MS2 gives BaSr2Ga in P4mm an electronic density of states near the Fermi level (within about 0.2 eV) of 0.719 states/eV per atom and a ⟨v_F⟩ of 3.218 10⁵ m/s.
GW (G₀W₀@HSE06) gives CdAl2GeSbAs3 in #8 a calculated band gap of 1.6 eV.
r²SCAN gives TaCu2In in #225 a mean atomic volume of 15 Å^3/atom.
r2SCAN+rVV10 predicts that TaPdCu in #187 (on the lattice of TaNiCu) has an ab-plane ρ × λ of 8.824 10⁻¹⁶ Ω m² and a (ρλ)_c of 5.615 10⁻¹⁶ Ω m².
optB86b-vdW predicts that HfPt2S4Se2 in #164 has a formation energy per atom of -0.9 eV/atom.
r2SCAN+D3(BJ)-ATM predicts that CuGaSTe in #24 has an effective mass of electrons of 0.12 m_0.
GGA-PBEsol gives RbCdSbCl6 in P312 (remark: doubtful) a m_h* (harmonic average over directions) of 5.573 m_0.
GGA-PBEsol predicts that Ti5Pd in #65 (+3% uniaxial strain along [100]) (remark: without LO-TO splitting) has a maximum zone-center phonon frequency (no LO-TO splitting) of 264 cm^-1.